RPBE ΔSCF on r2SCAN+rVV10 geometries gives a surface Ru atom (bonded to O and 9 Ru, and to 2 C of the adsorbate; 1.1 Å below the adsorbate-free surface's top heavy atom) beside intact adsorbed C2H2 on Ru(0001), with a quarter layer of O in hcp hollows (2×2) (coverage 0.99 per nm²) a core-level Ru 3d5/2 binding energy (from the Fermi level, calibrated to one measured line) of 280.29 eV and a core-level Ru 3d5/2 binding-energy shift (relative to the substrate's own line) of 0.30 eV.